Relaxed structures from a DFT study of the gas-phase silylation Ga(CH3)3 + Si2Cl6 → Ga(SiCl3)(CH3)2 + SiCl3CH3

They can include metastable forms and fragments. Learned potentials proposed many of the starting structures.

The products' complex (3 C, 6 Cl, 1 Ga, 9 H and 2 Si atoms, singlet), relaxed in ωB97X-D3(BJ):
21
pbc="F F F"
Ga -1.005 -0.936 -0.034
C 0.04 -1.447 1.556
H 1.069 -1.747 1.309
H -0.451 -2.3 2.051
H 0.081 -0.628 2.29
C -2.968 -0.937 -0.111
H -3.321 -1.958 -0.329
H -3.413 -0.623 0.845
H -3.345 -0.282 -0.91
C 2.234 1.256 0.11
H 2.214 1.325 -0.987
H 2.078 0.21 0.407
H 3.221 1.582 0.471
Cl -0.923 -2.212 -3.471
Si 0.102 -0.992 -2.172
Cl 0.269 0.831 -3.123
Cl 2.02 -1.746 -2.078
Si 0.946 2.335 0.836
Cl 1.149 4.264 0.253
Cl -0.945 1.755 0.224
Cl 0.948 2.253 2.863
